DFT results

Compound; Symmetry; Theory; Result
Ni3Au2Ag3Sn4; P2/m; PBE; mean distance from Au to its 12 nearest neighbours 2.944 Å
Na4AgAu3Te2Se2; Fmm2; PBEsol; mean distance from Au to its 12 nearest neighbours 3.035 Å
Ag4AuBi; C2; PBE; "mean distance from Au to its 12 nearest neighbours 3.046 Å; mean distance from Ag to its 12 nearest neighbours 3.047 Å"